## tetragonal copper tantalum vanadium sulfide Cu6TaVS8 [P-4m2]
r2SCAN results
electron Frohlich coupling: 0.184
electron polaron binding: 8.2 meV
electron polaron mass: 1.8 m_e
hole Frohlich coupling: 0.135
hole polaron binding: 6.0 meV
hole polaron mass: 0.91 m_e

## orthorhombic barium platinum hydride Ba2PtH6 [Cmce]
r2SCAN results
mean longitudinal polar phonon: 37 meV